| Crystal | Case | Functional | Remark | Core-level Hf 4f7/2 binding energy (from the vacuum level of the adsorbate-free surface, calibrated to one measured line) [eV] |
|---|---|---|---|---|
| amorphous HfO$_2$ surface at a coverage of 6.7 OH per nm² | surface Hf atom (bonded to 6 O and H; 3.8 Å below the adsorbate-free surface's top heavy atom; one of 2 alike) beside intact adsorbed BH3, coverage 0.84 per nm² | r2SCAN ΔSCF on r2SCAN+rVV10 geometries | its lab check passed, but had no case like this; one small patch, and a learned potential made the glass; its calibration, in a metal, may not carry over; less sure for a transition metal in a compound | 20.53 |